Computed values

Calculations on the F-Zr pair (FO–ZrLa) in A-type La$_2$O$_3$ (charge -1, spin 1/2, on the O site with 6 La at a mean 2.73 Å, about C1 symmetry, nucleus: La with 7 O at 2.40 to 3.01 Å, 3.74 Å from the atom with the most spin) with hybrid DFT (HSE06) (remark: the cell is far too small for this state; the isotropic part lacks core polarization) yield an A$_{iso}$(¹³⁹La) of 16.6 MHz and an axial component T of the ¹³⁹La A-tensor (A∥ = a$_{iso}$ + 2T) of 8.58 MHz.